According to RPBE ΔSCF on r²SCAN+rVV10 geometries, a C atom (bonded to 3 H and N; one of 8 alike) of intact adsorbed Ti(NMe2)4 on clean Ru(0001) (θ = 0.99 nm⁻²) (remark: not checked against measurements) has a core-level C 1s binding-energy shift (relative to C bonded to 3 H and N in gaseous Ti(NMe2)4, a mean over 8 such atoms, after adding the adsorbate-free surface's work function) of -0.52 eV.
According to HSE06 ΔSCF on r²SCAN+rVV10 geometries, a C atom (in C10H29N5Ta; bonded to 3 H and N; C-N 1.51 Å; one of 2 alike) of reacted Ta(NMe2)5 (split into C8H23N4Ta (on N and Si), H (on N) and C2H6N (on Si)) on bare (0001)-oriented β-Si₃N₄ surface (θ = 0.67 nm⁻²) (remark: not checked against measurements; the surface is metastable, as it has a lower form; other products may be lower) has a C 1s core-level shift vs. C bonded to 3 H and N in gas-phase Ta(NMe2)5 of -0.30 eV.
According to r²SCAN ΔSCF on r²SCAN+rVV10 geometries, a C atom (in C4H10N; bonded to 3 H and C; one of 2 alike) of the adsorbed product of the step SiH2(NEt2)2 → SiH2(NEt2)* + NEt2* on clean (101̄0) surface of wurtzite ZnO (θ = 0.75 nm⁻²) (remark: not checked against measurements; the product may have lower forms) has a C 1s CLS referenced to C bonded to 3 H and C in the free SiH2(NEt2)2 molecule of -0.40 eV, an initial-state part of the C 1s shift (relative to C bonded to 3 H and C in gaseous SiH2(NEt2)2) of 0.70 eV and a final-state (screening) part of the C 1s shift (relative to C bonded to 3 H and C in gaseous SiH2(NEt2)2) of -1.10 eV.
At the r²SCAN ΔSCF on r²SCAN+rVV10 geometries level, a C atom (bonded to 3 C and Ru; C-C 1.43 to 1.52 Å, C-Ru 2.23 Å) of intact adsorbed (2,4-dimethylpentadienyl)(ethylcyclopentadienyl)ruthenium on clean (110) surface of RuAl (θ = 1.00 nm⁻²) (remark: not checked against measurements; partly dissociated, with a bond stretched by over 18%) shows a core-level C 1s binding-energy shift (relative to C bonded to 3 C and Ru in gaseous Ru(EtCp)(dmpd), 1.43, 1.43, 1.50 and 2.15 Å from its heavy neighbours, after adding the adsorbate-free surface's work function) of -1.21 eV, an initial-state part of the C 1s shift (relative to C bonded to 3 C and Ru in gaseous Ru(EtCp)(dmpd), 1.43, 1.43, 1.50 and 2.15 Å from its heavy neighbours, after adding the adsorbate-free surface's work function) of 1.29 eV and a final-state (screening) part of the C 1s shift (relative to C bonded to 3 C and Ru in gaseous Ru(EtCp)(dmpd), 1.43, 1.43, 1.50 and 2.15 Å from its heavy neighbours, after adding the adsorbate-free surface's work function) of -2.50 eV.
According to HSE06 ΔSCF on r²SCAN+rVV10 geometries, a C atom (bonded to 2 H, C and Al; one of 2 alike) of intact adsorbed AlEt3 on clean anatase-TiO₂(101) slab (θ = 0.86 nm⁻²) (remark: not checked against measurements; at best metastable, as a reacted form is lower) has a ΔE_B(C 1s) with C bonded to 2 H, C and Al in gas-phase AlEt3 as zero of -1.23 eV.
According to PBEsol ΔSCF on r²SCAN+rVV10 geometries, a C atom (bonded to 3 H and N; one of 6 alike) of intact adsorbed HfCp(NMe2)3 on fluorinated monoclinic HfO2(001), with 7.6 bridging F per nm² (coverage 0.95 per nm²) (remark: not checked against measurements; one of several forms of this termination; the surface is metastable, as it has a lower form) has a shift in C 1s core-electron binding energy (CEBE) from C coordinated to 3 H and one N in an isolated HfCp(NMe2)3 molecule of -0.06 eV.
At the PBEsol ΔSCF on r²SCAN geometries level, Sc at a substitutional site (ScC) in C (carbon) [No. 227] (charge -1, atom: C with 3 C at 1.48 Å and 1 Sc at 1.91 Å, 1.9 Å from the defect) (remark: such values missed their lab check; one k-point can split like atoms by about 0.3 eV) shows a C 1s XPS chemical shift relative to the defect-free host of -3.47 eV.
At the PBEsol ΔSCF on r²SCAN+rVV10 geometries level, a C atom (bonded to 3 H and N; one of 2 alike) of intact adsorbed SiMe3(NMe2) on bare Pt(111) (coverage 0.94 per nm²) (remark: not checked against measurements) shows a core-level C 1s binding-energy shift (relative to C bonded to 3 H and N in gaseous SiMe3(NMe2), after adding the adsorbate-free surface's work function) of -0.42 eV.
According to PBEsol ΔSCF on r²SCAN+rVV10 geometries, a C atom (bonded to 3 H and Si; one of 3 alike) of intact adsorbed SiMe3(OH) on Si(100)-p(2×2) (clean, buckled dimers) (θ = 0.85 nm⁻²) (remark: not checked against measurements; at best metastable, as a reacted form is lower) has a core-level C 1s binding-energy shift (relative to C bonded to 3 H and Si in gaseous SiMe3(OH)) of -0.16 eV.
At the PBEsol ΔSCF on r²SCAN+rVV10 geometries level, a C atom (in CH3; bonded to 3 H, and to Si of the surface) of reacted AlMe2Cl (split into CH3AlCl2 (with Cl from the slab, on Cl) and CH3 (on Si)) on α-cristobalite SiO₂(101) surface with 4.9 Cl atoms per nm² (θ = 0.61 nm⁻²) (remark: not checked against measurements; other products may be lower) shows a C 1s binding energy shift relative to C bonded to 3 H and Al in gas-phase AlMe2Cl of -0.31 eV.
At the HSE06 ΔSCF on r²SCAN+rVV10 geometries level, a C atom (in C5H16NSi, which has no bond to the surface; bonded to 3 H and Si; C-Si 1.86 Å) of reacted SiMe3(NMe2) (turned into C5H16NSi (with H from the slab, with no bond to the surface)) on GaAs(100)-(2×2), ending in As dimers with one H each (coverage 0.78 per nm²) (remark: not checked against measurements; other products may be lower) shows a C 1s binding energy shift vs. C bound to 3 H and Si in gas-phase DMATMS of 1.21 eV.
At the RPBE ΔSCF on r²SCAN+rVV10 geometries level, a C atom (in CH3; bonded to 3 H, and to 3 Co of the surface) of reacted SiMe3(NHSiMe3) (split into C5H16NSi2 (on Co) and CH3 (on Co)) on clean Co(0001) (θ = 0.68 nm⁻²) (remark: not checked against measurements; other products may be lower) shows a core-level C 1s binding-energy shift (relative to C bonded to 3 H and Si in gaseous SiMe3(NHSiMe3), after adding the adsorbate-free surface's work function) of -0.85 eV.
At the r²SCAN ΔSCF on r²SCAN+rVV10 geometries level, a C atom (in C11H24HfN3, which has no bond to the surface; bonded to H, 2 C and Hf; one of 5 alike) of reacted HfCp(NMe2)3 (turned into C11H24HfN3 (with H from the slab, with no bond to the surface)) on fully oxygen-covered TiN(111), with the O adatoms extending the N sublattice and a third of them carrying H (θ = 0.62 nm⁻²) (remark: not checked against measurements; an idealized termination; other products may be lower; the hole is probably overscreened in this small cell; a charge-transfer final state, so the main line may lie higher) shows a core-level C 1s binding-energy shift (relative to C bonded to H, 2 C and Hf in gaseous HfCp(NMe2)3, after adding the adsorbate-free surface's work function) of -0.57 eV and a final-state (screening) part of the C 1s shift (relative to C bonded to H, 2 C and Hf in gaseous HfCp(NMe2)3, after adding the adsorbate-free surface's work function) of -1.90 eV.
At the PBEsol ΔSCF on r²SCAN+rVV10 geometries level, a C atom (bonded to 3 H and N; C-N 1.49 Å; one of 2 alike) of intact adsorbed Hf(NMe2)4 on F/AlN(0001) at θ = 0.75 F per surface Al (θ = 1.00 nm⁻²) (remark: not checked against measurements; the slab has an unscreened polarization field; partly dissociated, with a bond stretched by over 18%; a bond of the surface opens) shows a C 1s binding-energy shift relative to gas-phase Hf(NMe2)4 (C bonded to 3 H and N), averaged over 8 atoms of this kind of 0.48 eV.
According to HSE06 ΔSCF on r²SCAN+rVV10 geometries, a C atom (in a molecule with no bond to the surface; bonded to 3 H and N; one of 6 alike) of intact adsorbed HfCp(NMe2)3 on bare MgO(100) (coverage 0.71 per nm²) (remark: not checked against measurements) has a shift in C 1s core-electron binding energy (CEBE) from C coordinated to 3 H and one N in an isolated HfCp(NMe2)3 molecule of -0.28 eV.
At the PBEsol ΔSCF on r²SCAN+rVV10 geometries level, a C atom (bonded to 3 H and Si; one of 3 alike) of intact adsorbed SiMe3(NMe2) on clean Pd(111) (θ = 0.95 nm⁻²) (remark: not checked against measurements) shows a core-level C 1s binding-energy shift (relative to C bonded to 3 H and Si in gaseous SiMe3(NMe2), after adding the adsorbate-free surface's work function) of -0.71 eV.
According to r²SCAN ΔSCF on r²SCAN+rVV10 geometries, a C atom (bonded to 3 H and C; one of 3 alike) of intact adsorbed tBuCOOH on amorphous Al2O3 with 7.2 OH per nm² (coverage 0.90 per nm²) (remark: not checked against measurements; one small patch, and a learned potential made the glass; the surface is metastable, as it has a lower form) has a core-level C 1s binding-energy shift (relative to C bonded to 3 H and C in gaseous tBuCOOH, a mean over 3 such atoms) of -0.19 eV, an initial-state part of the C 1s shift (relative to C bonded to 3 H and C in gaseous tBuCOOH, a mean over 3 such atoms) of 0.54 eV and a final-state (screening) part of the C 1s shift (relative to C bonded to 3 H and C in gaseous tBuCOOH, a mean over 3 such atoms) of -0.73 eV.
At the HSE06 ΔSCF on r²SCAN+rVV10 geometries level, a C atom (in C2H6N; bonded to 3 H and N; one of 2 alike) of the adsorbed product of the step Hf(NMe2)4 → Hf(NMe2)3* + NMe2* on clean m-ZrO₂(1̄11) (θ = 0.75 nm⁻²) (remark: not checked against measurements; the product may have lower forms) shows a C 1s binding-energy shift relative to gas-phase Hf(NMe2)4 (C bonded to 3 H and N), averaged over 8 atoms of this kind of -1.17 eV.
According to RPBE ΔSCF on r²SCAN+rVV10 geometries, a C atom (bonded to 3 H and Al) of intact adsorbed AlMeCl2 on pristine (010) facet of Pnma NiSi (smallest lattice constant b) (θ = 0.89 nm⁻²) (remark: not checked against measurements; the thin slab distorts; the surface is metastable, as it has a lower form; at best metastable, as a reacted form is lower; a charge-transfer final state, so the main line may lie higher) has a core-level C 1s binding-energy shift (relative to C bonded to 3 H and Al in gaseous AlMeCl2, after adding the adsorbate-free surface's work function) of -2.17 eV.
According to r²SCAN ΔSCF on r²SCAN+rVV10 geometries, a C atom (in C8H13Pt; bonded to 3 H and Pt; C-Pt 2.02 Å) of the adsorbed product of the step Pt(MeCp)Me3 → Pt(MeCp)Me2* + Me* on clean Rh(111) (θ = 1.01 nm⁻²) (remark: not checked against measurements; the product may have lower forms) has a C 1s BE shift (adsorbate-free surface WF added, ref. C bonded to 3 H and Pt in MeCpPtMe3 gas) of -0.81 eV, an initial-state part of the C 1s shift (relative to C bonded to 3 H and Pt in gaseous Pt(MeCp)Me3, after adding the adsorbate-free surface's work function) of 1.69 eV and a final-state (screening) part of the C 1s shift (relative to C bonded to 3 H and Pt in gaseous Pt(MeCp)Me3, after adding the adsorbate-free surface's work function) of -2.50 eV.
According to HSE06 ΔSCF on r²SCAN+rVV10 geometries, a C atom (in C3H7O; bonded to H, O and 2 C) of reacted iPrOH (split into C3H7O (on Ga) and H (on N)) on clean (101̄0) surface of GaN (θ = 1.01 nm⁻²) (remark: not checked against measurements; other products may be lower) has a core-level C 1s binding-energy shift relative to C bonded to H, O and 2 C in gaseous iPrOH of -1.75 eV.
According to PBEsol ΔSCF on r²SCAN+rVV10 geometries, a C atom (in C2H6S; bonded to 3 H and C) of reacted EtSH (bonded to the surface, from which H2S came loose) on zinc-blende ZnS(110), with one H2S for each top Zn, a third of them split into SH and H (coverage 0.82 per nm²) (remark: not checked against measurements; the surface is metastable, as it has a lower form; other products may be lower) has a C 1s CLS (reference: C bonded to 3 H and C in gas-phase C2H5SH) of -0.88 eV.
According to PBEsol ΔSCF on r²SCAN+rVV10 geometries, a C atom (bonded to 2 C and N; one of 2 alike) of intact adsorbed benzotriazole on clean (001) face of TiSi₂ in the C54 structure (θ = 0.64 nm⁻²) (remark: not checked against measurements; the thin slab distorts; the surface is metastable, as it has a lower form) has a core-level C 1s binding-energy shift (relative to C bonded to N and 2 C in gaseous benzotriazole, a mean over 2 such atoms, after adding the adsorbate-free surface's work function) of -1.98 eV.
According to r²SCAN ΔSCF on r²SCAN+rVV10 geometries, a C atom (bonded to 2 H and 2 C; 2.7 Å above the adsorbate-free surface's top heavy atom) of intact adsorbed BuSH on bare cubic TaN(100), distorted (coverage 0.65 per nm²) (remark: not checked against measurements; the thin slab distorts; the surface is metastable, as it has a lower form; the slab is probably too thin, so it may be 0.4 eV off; the hole is probably overscreened in this small cell) has a core-level C 1s binding-energy shift (relative to C bonded to 2 H and 2 C in gaseous BuSH, 1.52 and 1.53 Å from its heavy neighbours, after adding the adsorbate-free surface's work function) of -1.24 eV and a final-state (screening) part of the C 1s shift (relative to C bonded to 2 H and 2 C in gaseous BuSH, 1.52 and 1.53 Å from its heavy neighbours, after adding the adsorbate-free surface's work function) of -2.38 eV.